DFT results

Formula; Symmetry; System; Functional; Ionization potential (IP) [eV]
Sr₄AlTaO₈ (101); Cmmm; Sr₄AlTaO₈-terminated, with Sr₄AlTaO₈ beneath, from the bulk band edges; DFT-r2SCAN; 4.51
RbLiO (001); Pnma; Rb-terminated, with O beneath, from the bulk band edges; DFT-HSE06; 2.66